Within rev-vdW-DF2+U, the (100) surface plane of zircon-type HoO4V (3.6 Å film) is found to have a total magnetic moment per atom of 0.67 Bohr magnetons per atom.
Within DFT (r2SCAN), the (11-20) surface plane of BaMnO6Pt (P312, trigonal) (10.2 Å film) is found to have a total magnetic moment per atom of 0.11 Bohr magnetons per atom.
A freestanding sheet of AgCrP2S6 (P2/c, monoclinic) (1 layer) was studied in r2SCAN+rVV10 (remark: not the ground state), where its total magnetic moment per atom equals 0.30 Bohr magnetons per atom.
The (100) surface plane of MnSb2Sr (P4/nmm, tetragonal) (8.7 Å film) was studied in SCAN+rVV10 (remark: not the ground state), where its total magnetic moment per atom equals 0.82 Bohr magnetons per atom.
The (100) surface plane of BrCl5Rb2Ru (I4mm, tetragonal) (3.5 Å film) was studied in HSEsol, where its total magnetic moment per atom equals 0.22 Bohr magnetons per atom.
Within DFT (r2SCAN), the (100) surface plane of B2CRh2Sm (I4/mmm, tetragonal) (3.8 Å film) (remark: doubtful: the cell isn't fully relaxed) is found to have a total magnetic moment per atom of 0.89 Bohr magnetons per atom.
Within hybrid DFT (HSE06), the (11-20) surface plane of NiO6RuSr (P312, trigonal) (7.5 Å film) (remark: doubtful) is found to have a total magnetic moment per atom of 0.22 Bohr magnetons per atom.
Within DFT (r2SCAN), the (100) surface plane of Br6Li2MnTl (P-1, triclinic) (15.6 Å film) is found to have a total magnetic moment per atom of 0.40 Bohr magnetons per atom.
Within AM05, a slab model of the (001) surface of Fe4Sn6Y (about 9 Å thick (on the ordered crystal's own axes), with Pb for the outermost Sn) is found to have a total magnetic moment per atom of 0.61 Bohr magnetons per atom.
The (110) surface of TiMn2Sb (Fm-3m) (8.5 Å film) was studied in vdW-DF2 (remark: doubtful), where its total magnetic moment per atom equals 0.55 Bohr magnetons per atom.
The (110) surface plane of C2CrTa (P4/mmm, tetragonal) (8.6 Å film) was studied in hybrid DFT (HSE06) (remark: doubtful), where its total magnetic moment per atom equals 0.62 Bohr magnetons per atom.
Within DFT-LDA, Fe4NiPt4 (I4/mmm, tetragonal) is found to have a total magnetic moment per atom of 1.44 Bohr magnetons per atom.